First-principles data

At the r²SCAN+rVV10 level, BCl$_3$ on the clean diamond(100)-(2×1) surface with symmetric dimers (coverage 0.99 per nm², intact) (remark: a lower magnetic state wasn't used; at best metastable, as a reacted form is lower in r2SCAN+rVV10) shows a shortest nonbonded B···C distance between adsorbate B and surface C of 3.25 angstrom and a maximum change in B–Cl bond length upon adsorption of 0.005 angstrom.